Crystal, Case, Theory, Remark, Nuclear quadrupole interaction constant C_Q(¹¹⁵In) [MHz], Asymmetry ηQ of the quadrupole coupling tensor
amorphous InGaZnO4 generated with a cooling rate of 270 K/ps, "In atom (with a share of the trapped electrons; neighbours O at 2.15, 2.20, 2.20, 2.21 and 2.56 Å; nearest metal In at 2.80 Å; 4.25 Å from the defect) at interstitial H (charge -1; as a hydroxyl; nearest metals Ga at 2.3 Å, Ga at 2.8 Å, In at 3.3 Å, In at 3.3 Å and In at 3.6 Å)", r2SCAN, "such values missed their lab check, which had only other elements; a learned potential made the glass; metals trap two of the electrons, and in HSE06 such forms are almost never as stable as charge +1; the sign means little, as η is near 1", -111, 0.79